Computed values

- interfacial Mo in the Ir(111)/Ta-TaN(0001) coincidence interface (Ta-terminated TaN, WC structure type), areal solute density 1/1.02 nm⁻², commensurate 16:13 surface cells, θ = 13.9°, ε(TaN) = 2.7%, 2.7%: DFT (r2SCAN) (remark: not checked against measurements; an idealized interface, with no sites tried inside the TaN) lowest segregation energy, referenced to a substitutional site in bulk Ir (negative values favour segregation) 0.14 eV